Calculated properties

compound	space group	case	theory	remark	result
hydroxylated monoclinic HfO2(-111), with 2.3 terminal OH and 2.3 bridging OH per nm²	-	reaction O-GaEt2* + H2O → O-GaEt(OH)* + C2H6 (co-reactant's ligand exchange; following O-H* + GaEt3 → O-GaEt2* + C2H6; the grafted Ga is bonded to one O and one OH of the surface), 1.31 nm² cell	r²SCAN+rVV10	the saddle covers only a later part of the step	zero-point vibrational contribution to the activation energy out of the adsorbed precursor state -0.12 eV; zero-point vibrational contribution to the energy of the activated complex, relative to the separated reactants 0.00 eV
gas-phase dissociation InBr3(SMe2) → InBr2(SMe2) + Br	-	-	CCSD(T)//ωB97X-D3(BJ)	not checked against measurements	bond dissociation energy D_0 3.43 eV
amorphous Si2N2O with 1.7 NH2, 3.4 OH and 3.4 NH per nm²	-	etch step (*N)(*O)2Si(OH) + H2O(g) + H2O(g) → (*O)2Si(OH)2 + *NH + H2O(g) (H2O breaking the Si-N back bond, with a second H2O as the proton's relay), at the Si that starts bonded to O at 1.62, O at 1.63, O at 1.63 and N at 1.71 Å, whose 1.71 Å bond breaks, 1.18 nm² cell	r²SCAN+rVV10	its edge-sharing tetrahedra may be unusually reactive; one patch of a glass that a learned potential made; one site of one small amorphous model; the surface is metastable, as it has a lower form	ΔZPE of reaction (isolated reactants to isolated products) 0.13 eV
amorphous In-Ga-Zn oxide (In:Ga:Zn = 5:1:6)	-	O atom (bonded to 1 In, 1 Ga and 1 Zn; 3.77 Å from the defect) at an O vacancy holding one H (charge -1; as H on metal; the missing O was bonded to 2 In and 2 Zn; nearest metals Zn at 2.0 Å, In at 2.0 Å, Zn at 2.2 Å, In at 2.4 Å and Zn at 3.1 Å)	r²SCAN	such values missed their lab check; a learned potential made the glass; it may ionize in a larger cell; metals trap two of the electrons, and in HSE06 such forms are almost never as stable as charge +1	¹⁷O quadrupole coupling constant (C_Q) 5.03 MHz; quadrupolar asymmetry parameter ηQ 0.34
subsurface interstitial C under the ferromagnetic Ni(111) surface	-	2.1 C nm⁻², minimum-energy subsurface site no deeper than 2.15 Å	rev-vdW-DF2	this method missed its lab check on pure metals	carbon absorption energy from CH4 gas with release of 2 H2 to the gas phase (positive = endothermic) 1.45 eV; relative energy (on-surface carbon taken as zero) -0.56 eV
tantalum nitride (Ta3N5)	Cmcm, orthorhombic	Co replacing Ta (Co_Ta), Wyckoff 4c, CN = 6 (N), d_avg = 2.08 Å	r²SCAN with HSE06 band edges	this method missed its lab check on levels	zero-phonon line for electron capture in charge state +3 1.17 eV; relaxation energy for electron capture in charge state +3 0.78 eV; average phonon energy ⟨ħω⟩ for electron trapping at a defect of charge +3 59 meV; classical electron capture barrier for charge state +3 0.05 eV
amorphous In-Ga-Zn oxide (In:Ga:Zn = 1:4:1)	-	O atom (bonded to 3 Ga and 1 Zn; 2.39 Å from the defect) at an O vacancy holding two H (charge +2; as one H on metal and a hydroxyl; the missing O was bonded to 1 In, 1 Ga and 2 Zn; nearest metals Zn at 1.9 Å, Zn at 2.0 Å, Ga at 2.2 Å, In at 2.4 Å and Ga at 3.5 Å)	LAK on r²SCAN geometries	such values missed their lab check; a learned potential made the glass; the structure isn't a minimum in HSE06	¹⁷O quadrupole coupling constant (C_Q) -1.27 MHz
amorphous In-Ga-Zn-O (In:Ga:Zn = 3:1:1)	-	metal with a share of the trapped electrons at an O vacancy (charge 0)	HSE06 ΔSCF on r²SCAN geometries	not checked against measurements; a learned potential made the glass; some sites may ionize in a larger cell; some sites aren't minima in HSE06; some sites include a lasting rearrangement of the glass	mean In 3d core-level binding-energy shift over 39 In sites (relative to the In mean in the defect-free film) -0.30 eV; minimum In 3d core-level binding-energy shift over 39 In sites (relative to the In mean in the defect-free film) -0.93 eV; In 3d core-level shift (CLS) from the mean In 3d BE of the defect-free film, maximum across the 39 sites that are In 0.17 eV; 1σ spread of the In 3d core-level binding-energy shift over 39 sites where that atom is In 0.28 eV; average In 3d chemical shift for indium bonded to 3 O (6 sites, relative to the mean indium binding energy in the defect-free film) -0.16 eV; average In 3d chemical shift for indium bonded to 4 O (24 sites, relative to the mean indium binding energy in the defect-free film) -0.31 eV